Calculated properties

At the PET-MAD-S 1.6 (machine-learned potential) level, In2Ga2AlAs5 (Imm2, no. 44) ((001) in-plane biaxial strain of +2.4%) shows an energy relative to the unstrained cell of 7.770 meV/atom and a mean in-plane stress, positive in tension of 2.042 GPa. At the GFN1-xTB (tight binding) level, 2H-tungsten diselenide (under uniaxial strain of +0.8% in the [1-100] direction) shows an energy relative to the unstrained cell of 0.662 meV/atom and a uniaxial stress, positive in tension of 1.389 GPa. At the PET-OMAD-S (machine-learned potential) level, ScInAl2N4 (I-4) (+2.4% uniaxial strain along [001], other dimensions held) shows an energy relative to the unstrained cell of 4.540 meV/atom and a uniaxial stress, positive in tension of 4.825 GPa. According to PBEsol, ZnSiPAs (R3m, no. 160) ((0001) in-plane biaxial strain of -3%) (remark: doubtful: it includes the strain energy of another functional's geometry) has an energy relative to the unstrained cell of 1.941 meV/atom. At the MACE-MPA-0 (machine-learned potential) level, cadmium metastannate (C2/m, no. 12) (-3.6% equibiaxial strain in (001), other strain components zero) shows an energy relative to the unstrained cell of 27.28 meV/atom and a mean in-plane stress, positive in tension of -8.649 GPa. At the PET-OMat-S (machine-learned potential) level, Pd3IrPt2Ge3 (Pm, no. 6) ((010) in-plane biaxial strain of +1.5%) shows an energy relative to the unstrained cell of 3.309 meV/atom and a mean in-plane stress, positive in tension of 2.007 GPa. According to PBEsol, Li2NbBiO6 (R3, no. 146) (+2% equibiaxial strain in (0001), other strain components zero) has an energy relative to the unstrained cell of 4.350 meV/atom and a mean in-plane stress, positive in tension of 3.191 GPa. According to rev-vdW-DF2, anatase titania (I4_1/amd, no. 141) (under uniaxial strain of -1.2% in the [001] direction) has an energy relative to the unstrained cell of 0.596 meV/atom and a uniaxial stress, positive in tension of -1.423 GPa. According to PBEsol, CuGaW2O8 (P2, no. 3) ((100) in-plane biaxial strain of -0.75%) has an energy relative to the unstrained cell of 1.185 meV/atom and a mean in-plane stress, positive in tension of -2.092 GPa. At the PET-MAD-S 1.6 (machine-learned potential) level, La2Ag3Pd3Al4 (Amm2, no. 38) ((100) in-plane biaxial strain of -0.8%) shows an energy relative to the unstrained cell of 1.264 meV/atom and a mean in-plane stress, positive in tension of -1.287 GPa. According to PET-OMat-S (machine-learned potential), Cu6InBi (Pmm2) (+3.6% biaxial strain in the (001) plane, other dimensions held) has an energy relative to the unstrained cell of 23.24 meV/atom and a mean in-plane stress, positive in tension of 6.140 GPa. According to Stillinger-Weber (force field), a 2D sheet of W2MoS5Se (uniaxial Δa/a0 = +1% at fixed transverse dimensions, with a the shortest lattice vector) has an energy relative to the unstrained cell of 1.066 meV/atom and a uniaxial stress, positive in tension of 1.177 N/m. According to PBE, a sheet of BiAsSe2Te (-1% biaxial strain in its plane) has an energy relative to the unstrained cell of 1.800 meV/atom and a mean in-plane stress, positive in tension of -0.898 N/m. According to SevenNet-0 (machine-learned potential), hexagonal close-packed titanium ((0001) in-plane biaxial strain of -1.6%) has an energy relative to the unstrained cell of 1.887 meV/atom and a mean in-plane stress, positive in tension of -1.015 GPa. At the PBE level, PrYAl4 (F-43m, no. 216) (+2% equibiaxial strain in (001), other strain components zero) (remark: doubtful) shows an energy relative to the unstrained cell of 8.907 meV/atom. According to PET-OMat-S (machine-learned potential), Ba2ZrSnO6 (P4/mmm, no. 123) (under uniaxial strain of -2% in the [001] direction) has an energy relative to the unstrained cell of 4.697 meV/atom and a uniaxial stress, positive in tension of -5.149 GPa. At the PBEsol level, Ba3ZrTi2O9 (Amm2, no. 38) ((001) in-plane biaxial strain of +2%) shows an energy relative to the unstrained cell of 10.94 meV/atom and a mean in-plane stress, positive in tension of 6.386 GPa. According to PBEsol, a 2D sheet of tungsten disulphide (uniaxial ΔL/L0 = +1.5% along the in-plane direction orthogonal to a shortest lattice vector) has an energy relative to the unstrained cell of 2.902 meV/atom and a uniaxial stress, positive in tension of 2.140 N/m. According to Stillinger-Weber (force field), Cd5HgSe6 (Cm, no. 8) (under uniaxial strain of -2.4% in the [100] direction) has an energy relative to the unstrained cell of 3.827 meV/atom and a uniaxial stress, positive in tension of -1.834 GPa. According to PBEsol, PbBe2Ge2 (P4/nmm, no. 129) (under uniaxial strain of +3% in the [100] direction) has an energy relative to the unstrained cell of 2.223 meV/atom and a uniaxial stress, positive in tension of 1.122 GPa. According to MACE-MPA-0 (machine-learned potential), CaCdZn10 (P6/mmm, no. 191) (under uniaxial strain of +2.4% in the [11-20] direction) has an energy relative to the unstrained cell of 1.276 meV/atom and a uniaxial stress, positive in tension of 0.951 GPa. At the SCC-DFTB (tight binding) level, carbon (Fd-3m, no. 227) (shear strain of +3.6% between the [110] and [001] directions) shows an energy relative to the unstrained cell of 14.52 meV/atom and a shear stress of 22.96 GPa. According to CHGNet 0.3.0 (machine-learned potential), ReMoO6 (P4/mmm, no. 123) (+2% equibiaxial strain in (001), other strain components zero) has an energy relative to the unstrained cell of 13.94 meV/atom and a mean in-plane stress, positive in tension of 7.854 GPa. According to GFN1-xTB (tight binding), Ga2AlPAs2 (I-4m2) (+1.5% uniaxial strain along [100]) has an energy relative to the unstrained cell of 1.310 meV/atom and a uniaxial stress, positive in tension of 1.210 GPa.